α-Bi2Se3, Ta on the Bi site by HSE06 + a hydrogenic model with r2SCAN's band mass (remark: spin-orbit coupling matters here, and is left out; less sure for a partly filled d or f shell; this method missed its lab check) => (2+/1+) level relative to the valence band maximum 0.84 eV, (2+/1+) level's depth below the conduction band minimum 0.00 eV, (1+/0) level relative to the valence band maximum 0.84 eV, donor ionization energy (1+/0) 0.00 eV
the aqueous cleavage of the Sc-N bond of Sc(OH)2(H2O)-NHSc(OH)2(H2O) (a cluster model of ScN) by H2O2 (keeping its O-O bond), 3 further explicit waters, etchant at 1 mol/L, a path on which the metal first binds the new group by ωB97M-V/C-PCM//B3LYP-D4 (remark: this method missed its lab check; the change with temperature is unreliable; the metal has fewer neighbors than in many solids, so may react far more easily than its film; the metal may hold too few waters; ωB97M-V's barriers on metals are below measured ones; forms with a further bridge, which can be much lower, were left out) => log₁₀(k_TST/s⁻¹) per bond (80 °C, [etchant] = 1 M) 4.3
amorphous In-Ga oxide (In:Ga = 1:1), O atom (bonded to 3 In; to 3 In and 1 Ga without the defect; 2.26 Å from the defect) at an O vacancy with one H 3.2 Å away (charge -1; as H on metal; the missing O was bonded to 3 In and 1 Ga; the metals nearest to the vacant site are Ga at 1.7 Å, In at 1.8 Å, In at 2.5 Å, Ga at 3.6 Å and Ga at 3.7 Å) by LAK on r2SCAN geometries (remark: such values missed their lab check; a learned potential made the glass; metals trap two of the electrons, and in HSE06 such forms are almost never as stable as charge +1) => ¹⁷O quadrupole coupling C_Q (eQV_zz/h) 3.57 MHz
β-phase Si3N4(0001) with surface group densities of 6.0 nm⁻² (NH2) and 6.0 nm⁻² (NH), reaction N-H* + CoCp(CO)2 → N-Co(CO)2* + CpH (first ligand exchange), cell cross-section 1.50 nm² parallel to the surface by HSE06-D3(BJ)//r2SCAN+rVV10 with a ωB97M-V cluster correction (remark: r2SCAN+rVV10 missed its lab check on barriers; the path ends above the lowest product, and the step's own rise may be far lower) => overall barrier height, largest energy difference between any state and a later, higher one, counting desorption 2.59 eV
aqueous-phase rupture of the Si–O linkage by H2O, facilitated by H3PO4, in hafnium silicate modeled as the cluster SiF3-OHf(OH)3, extra explicit waters: 3, etchant: 1 M, mechanism: associative by r2SCAN-D4/SMD//B3LYP-D4 (remark: this method missed its lab check; includes the metal's uptake of water; the metal may hold too few waters; forms with a further bridge, which can be much lower, were left out) => Gibbs energy change ΔG for forming the prereaction complex from the separated reactants at 25 °C -48.0 kJ/mol, Gibbs energy change at 25 °C on going from the separated reactants to transition state 1 (Si-O formation accompanied by 2 H transfers) -40.1 kJ/mol, ΔG(INT1, adduct) at 25 °C relative to separated reactants -54.6 kJ/mol, relative Gibbs energy of the adduct INT2 (25 °C, separated reactants as zero) -35.7 kJ/mol, Gibbs free energy of TS3 (Si-O bond formation) relative to the separated reactants at 25 °C -19.7 kJ/mol, G_rel of the 3rd intermediate (adduct, T = 25 °C, zero at isolated reactants) -42.2 kJ/mol
amorphous Ga-Zn oxide (Ga:Zn = 1:5), O atom (bonded to 4 Zn; 2.73 Å from the defect) at interstitial H (charge +1; as a hydroxyl; nearest metals Zn at 2.3 Å, Zn at 2.3 Å, Zn at 2.4 Å, Zn at 2.6 Å and Zn at 2.9 Å) by LAK on r2SCAN geometries (remark: such values missed their lab check; a learned potential made the glass; the sign means little, as η is near 1) => ¹⁷O quadrupole coupling C_Q (eQV_zz/h) 2.12 MHz
monoclinic ZrO2(-111) hydroxylated to 4.5 bridged OH groups/nm², N atom (bonded to 2 C and Ta; one of 5 alike) of intact adsorbed Ta(NMe2)5, 0.75 nm⁻² coverage by HSE06 ΔSCF on r2SCAN+rVV10 geometries (remark: not checked against measurements; at best metastable, as a reacted form is lower; a bond of the surface opens) => nitrogen 1s core-level binding-energy shift relative to N bonded to 2 C and Ta in gaseous Ta[N(CH3)2]5, mean of 5 atoms of this kind -1.27 eV
unsupported 6-cation-layer slab model of the rutile (P42/mnm) TiO2 (110) surface, 2×1 cell, bare, Al–F codoped (1 Al for Ti, 1 F for O) per 38 Å² cell, dopants in the second cation layer by r2SCAN+rVV10 (remark: not checked against measurements; the k-mesh can miss a band edge) => ionisation energy I for the face near the dopant sites 7.47 eV, ionization energy at the surface far from the dopants 7.57 eV, electron affinity of the surface near the dopants 5.20 eV, χ (surface far from the dopants) 5.29 eV, computed band gap E_g (counting any surface states) 2.27 eV
aqueous scission of the Si-C bond in Si(OH)2F-CH2SiH3, modelling SiC or SiCO, by a pair of HF molecules, explicit solvation by 3 extra waters, 1 molar etchant in preassociated form, associative channel by ωB97M-V/SMD//B3LYP-D4 (remark: this method missed its lab check) => Gibbs energy change ΔG for forming the prereaction complex from the separated reactants at 25 °C 23.3 kJ/mol, free energy of the Si–F bond-forming transition state TS1 relative to the isolated reactants at 25 °C 52.5 kJ/mol, ΔG(INT1, adduct) at 25 °C relative to separated reactants 33.3 kJ/mol, ΔG(TS2) vs. separated reactants (Si–F formation, 3 H transfers, 25 °C) 98.7 kJ/mol, relative Gibbs energy of the adduct INT2 (25 °C, separated reactants as zero) 17.4 kJ/mol, relative Gibbs free energy G_rel of TS3 versus separated reactants, Si-C bond breaking and H transfer, 25 °C 137.6 kJ/mol
a-In–Ga–Zn–O with cation ratio In:Ga:Zn = 1:3:2, Zn atom (neighbours O at 1.91, 2.01, 2.07 and 2.08 Å; nearest metal Ga at 3.08 Å; 2.51 Å from the defect) at interstitial H (charge +1; as a hydroxyl; nearest metals Zn at 2.5 Å, Zn at 2.5 Å, In at 2.6 Å, In at 2.7 Å and In at 2.8 Å) by LAK on r2SCAN geometries (remark: such values missed their lab check; a learned potential made the glass) => nuclear quadrupole coupling constant C_Q of ⁶⁷Zn -17.5 MHz, η_Q 0.76
α-quartz SiO2 (P3221), N on O's site next to interstitial F, net spin 1 μB at charge -1 and 0 μB at charge -2 by DD-r2SCAN + one-dimensional multiphonon theory with HSE06 coupling (remark: it has rearranged away from the named sites; the pair isn't bound at some charges; one vibration describes it poorly; the repulsion is overstated; depends on where the coupling is taken; such values missed their lab check badly, and real capture can be far faster) => direct multiphonon-emission cross section for conduction-band electron capture at 300 K, q = -1 2.2e-23 cm²
underdense amorphous InGaZnO4 of density 5.53 g/cm³, O atom (of those within 4 Å) whose 1s level changes most at an O vacancy holding one H (charge -1; with two electrons trapped on metals) by HSE06 ΔSCF on r2SCAN geometries (remark: not checked against measurements; a learned potential made the glass; some sites may ionize in a larger cell; some sites aren't minima in HSE06; some sites include a lasting rearrangement of the glass; most sites are probably less stable than at charge +1) => 1σ width of the O 1s core-level shift (CLS) distribution for 29 sites 0.57 eV
wurtzite AlN (P63mc), B on Al's site next to a vacancy of N, charge 0, spin 1/2, about Cs symmetry, nucleus: N with 1 B at 1.62 Å and 3 Al at 1.91 to 1.94 Å, 1.62 Å from the atom with the most spin, mean of 2 alike by r2SCAN on HSE06 geometries (remark: in a test radical the isotropic part was over 25% off the all-electron value) => isotropic part of the nitrogen-14 hyperfine tensor 11.8 MHz, nitrogen-14 anisotropic hyperfine parameter (A∥ − a)/2 1.71 MHz
the aqueous oxidation of the Si-B bond of SiH2(OH)-BH3⁻ (a cluster model of boron-doped silicon) by peracetic acid with HF, 3 further explicit waters, etchant at 1 mol/L, its parts already together, one-step oxidation by PBE0-D3(BJ)/SMD//B3LYP-D4 (remark: this method missed its lab check) => Gibbs energy change ΔG for forming the prereaction complex from the separated reactants at 25 °C 11.9 kJ/mol, G(TS) − G(separated reactants) at 25 °C for forming Si-O and B-O while breaking Si-B and O-O 80.1 kJ/mol, Gibbs energy ΔG of the post-reactive complex relative to the reactants at infinite separation (25 °C) -465.0 kJ/mol
unpassivated (10-10) face of wurtzite ZnO, ordered monolayer of the amine C4H11N (R-NH2 → RNH2*, R = butyl), 3.98 molecules/nm², 2 per cell by optB88-vdW on rev-vdW-DF2 geometries (remark: not checked against measurements) => reaction energy per molecule relative to the uncoated surface and gas-phase molecules (negative = favorable) -1.81 eV
reaction NiCp(NO)* → Ni(NO)* + (Cp)* on Ni/Si-terminated NiSi(111) precovered with 4.3 I per nm², 1.16 nm² of surface per periodic cell by harmonic transition-state theory on rev-vdW-DF2 (remark: this method missed its lab check on clean surfaces' barriers; the saddle has no imaginary mode on a rigid slab; the layer rearranges into a higher form than its reference, and a lower one may exist; DFT didn't follow the whole path; the saddle is mainly another motion than the bond's breaking; may be too fast, as any rise to the separated fragments isn't counted; further bonds break past the saddle) => log10 of the reactive uptake coefficient at 300 °C, excluding site blocking by the layer -1.7
a-In–Ga–Zn–O with cation ratio In:Ga:Zn = 2:1:3, O atom (bonded to 4 Zn; 3.36 Å from the defect) at interstitial H (charge -1; as a hydroxyl; nearest metals Zn at 2.5 Å, In at 2.7 Å, Zn at 2.7 Å, Zn at 2.8 Å and In at 3.1 Å) by r2SCAN meta-GGA (remark: not checked against measurements; a learned potential made the glass; metals trap two of the electrons, and in HSE06 such forms are almost never as stable as charge +1; includes a lasting rearrangement of the glass; without the cell's charged background, about 0.2 eV higher per unit of positive charge; with the core hole its sign may differ) => O 1s binding energy shift without final-state effects, relative to the O average in the defect-free film 0.71 eV, change in the atom's initial-state O 1s binding energy on introducing the defect 0.41 eV
4H-SiC (P63mc), Cl on C's site next to interstitial F, 4H polytype, charge -1, spin 1/2, on the hexagonal site of C, about C1 symmetry, nucleus: Cl with 3 Si at 2.03 to 2.53 Å and 1 F at 2.20 Å, part of the defect, 2.53 Å from the atom with the most spin by DD-PBE0 on HSE06 geometries => net unpaired spin inside the atomic Voronoi polyhedron 0.024 electrons
a-In–Ga–Zn–O with cation ratio In:Ga:Zn = 5:1:6, O atom (bonded to 2 In and 1 Ga; 3.07 Å from the defect) at an O vacancy (charge 0; the missing O was bonded to 2 In and 2 Zn; nearest metals In at 1.8 Å, In at 1.9 Å, Zn at 2.0 Å, Zn at 2.6 Å and Ga at 3.7 Å) by HSE06 on r2SCAN geometries (remark: such values missed their lab check; a learned potential made the glass) => ¹⁷O quadrupole coupling C_Q (eQV_zz/h) 4.82 MHz
a-In–Ga–Zn–O with cation ratio In:Ga:Zn = 3:2:1, O atom (bonded to 2 In and 1 Ga at 1.84 to 2.16 Å), non-defective cell, melt-quench realization 7 by LAK on r2SCAN geometries (remark: such values missed their lab check; a learned potential made the glass) => ¹⁷O quadrupole coupling C_Q (eQV_zz/h) 2.27 MHz
Co(iPr-amd)2 adsorbed on Co/Si-terminated CoSi(100) precovered with 20.5 Co per nm², 1.56 nm² cell, iPr-amd: N,N'-diisopropylacetamidinate by optB88-vdW//rev-vdW-DF2 (remark: the same calculation in rev-vdW-DF2 missed its lab check on clean surfaces; close to its periodic image, so may depend on the cell's size) => change in adsorption energy relative to the clean surface (positive = weaker binding) -0.65 eV
heavily bromine-doped SnO2 (P42/mnm) with 1.04% oxygen-site substitution (5.7×10²⁰ cm⁻³), ordered uncharged dopants of point symmetry mm2, r2SCAN-optimized lattice of the undoped material, spin-orbit effects ignored by LAK on r2SCAN geometries (remark: the same calculation in HSE06 missed its lab check; another form is close in energy, and other methods may prefer it) => Fermi energy referenced to the VBM 3.031 eV, increase in the optical absorption threshold energy 0.975 eV, optical m* for n-type carriers 0.354 m₀, intraband plasma frequency 1.50 eV
amorphous ternary oxide containing indium and gallium in a mole ratio of 1 to 2, O atom (bonded to 1 In and 2 Ga; 2.57 Å from the defect) at an O vacancy holding one H (charge -1; as H on metal; the missing O was bonded to 3 Ga; nearest metals Ga at 1.9 Å, Ga at 2.2 Å, Ga at 2.5 Å, Ga at 2.5 Å and Ga at 2.9 Å) by r2SCAN meta-GGA (remark: not checked against measurements; a learned potential made the glass; metals trap two of the electrons, and in HSE06 such forms are almost never as stable as charge +1; includes a lasting rearrangement of the glass; without the cell's charged background, about 0.2 eV higher per unit of positive charge; with the core hole its sign may differ) => O 1s binding energy shift without final-state effects, relative to the O average in the defect-free film -0.02 eV, change in the atom's initial-state O 1s binding energy on introducing the defect 0.38 eV
alpha-GaN, Fe on the Ga site neighboring Zn on the Ga site, total magnetization (μB): 4 for q = 0, 5 for q = -1, metastable minimum for q = 0 by HISS (remark: from an extrapolated curve; such barriers missed their lab check, and real ones can be far lower) => hole capture barrier E_b (classical, CCD, initial charge state q = -1) 0.07 eV
wurtzite InN (P63mc), vanadium on the In site, defect charge +2, concentration 1e20 cm⁻³, carrier-phonon scattering not included by PBEsol (partly with r2SCAN force constants) + T-matrix and Boltzmann transport (remark: the same calculation in r2SCAN missed its lab check on dopants that give free carriers; the defect's scattering is probably a little low; the change in the bonds probably reaches beyond the atoms calculated; from a small supercell, whose images affect the defect strongly; the host's gap nearly or wholly closes in this functional) => mean phonon relaxation rate due to defect scattering at 0.5 THz 0.017 ns⁻¹, mean phonon relaxation rate due to defect scattering at 1 THz 0.30 ns⁻¹, mean phonon relaxation rate due to defect scattering at 1.5 THz 1.9 ns⁻¹, mean phonon relaxation rate due to defect scattering at 2 THz 7.8 ns⁻¹, mean phonon relaxation rate due to defect scattering at 3 THz 48 ns⁻¹, mean phonon relaxation rate due to defect scattering at 4 THz 77 ns⁻¹
non-crystalline In2O3, O atom (neighbours In at 2.07 Å (which has 5 O), In at 2.19 Å (5 O), In at 2.24 Å (5 O), In at 2.46 Å (6 O); 2.88 Å from the defect) at an O vacancy holding one H (charge +1; as H on metal; the missing O was bonded to 4 In; nearest metals In at 2.2 Å, In at 2.3 Å, In at 2.3 Å, In at 2.6 Å and In at 3.9 Å) by r2SCAN meta-GGA (remark: such values missed their lab check; a learned potential made the glass) => ¹⁷O quadrupole coupling C_Q (eQV_zz/h) 2.13 MHz, η_Q 0.14
HfZrO4 (Pc), N on O's site next to Sc on Hf's site, polar orthorhombic phase, Hf and Zr in alternate (001) planes, charge +3, spin 1/2, on the O site with 2 Hf and 1 Zr at a mean 2.11 Å, about C1 symmetry, nucleus: N with 2 O at 1.34 to 1.35 Å, 1 Sc at 2.29 Å and 1 Hf at 2.30 Å, part of the defect and with the most spin by HSE06 hybrid DFT => ¹⁴N principal hyperfine coupling constant (smallest in magnitude) -1.45 MHz, nitrogen-14 hyperfine interaction tensor eigenvalue with the middle absolute value -2.88 MHz, ¹⁴N HFC tensor principal value of greatest magnitude 103 MHz, core spin-polarisation contribution to the ¹⁴N Fermi contact term -34.7 MHz
single Sn adatom at a close-packed step on vicinal Pt(100) by DFT (PBEsol) (remark: the same calculation in r2SCAN+rVV10 missed its lab check on metal adatoms) => E_ad at the lower side of the step edge (isolated-atom reference, negative = stable) -6.128 eV
(11-21)/[1-100] symmetric tilt GB in hcp Ti, loaded normal to the GB at 0 K, lateral dimensions fixed, 36-site bicrystal, minimum width 5.1 Å, GB spacing 13 Å, 520 eV cutoff, strain relative to the clean bicrystal length, tension positive by r2SCAN meta-GGA (remark: a lower structure of the boundary may exist; the cell's two boundaries interact) => normal component of stress at 30% extension 18.0 GPa, normal component of stress at 33% extension 18.5 GPa
non-crystalline Ga2O3, H atom (neighbours Ga at 1.56 Å (which has 2 O); nearest O at 2.41 and 2.59 Å) at an O vacancy with one H 2.1 Å away (charge 0; as H on metal; the missing O was bonded to 3 Ga; the metals nearest to the vacant site are Ga at 1.1 Å, Ga at 1.8 Å, Ga at 3.0 Å, Ga at 3.5 Å and Ga at 3.7 Å) by r2SCAN meta-GGA (remark: a learned potential made the glass; this form is never the stable one in HSE06) => l = 0 component of the spin population in the atom's PAW augmentation sphere 0.081 electrons
ZB GaAs, As on the Ga site neighboring S on the As site, charge +1, atom: As with 3 As at 2.48 to 2.49 Å and 1 S at 3.05 Å, part of the defect by HSE06 ΔSCF on r2SCAN geometries (remark: such values missed their lab check; one k-point can split like atoms by about 0.3 eV) => As 3d core-level shift relative to the perfect crystal 1.18 eV
Al–Sb bond cleavage in Al(OH)2(H2O)-SbH2 (a cluster model of AlSb) by HF in aqueous solution, 3 additional explicit H₂O, etchant at 1 mol L⁻¹, path starting with binding of the new group at the metal center by ωB97M-V/SMD//B3LYP-D4 (remark: this method missed its lab check; includes the metal's uptake of water; the metal may hold too few waters) => Gibbs energy of the second intermediate relative to the separated reactants (with the bond broken and a new group other than water on the metal, 25 °C) -56.7 kJ/mol, Gibbs free energy of TS3 (H transfer) relative to the separated reactants at 25 °C -36.9 kJ/mol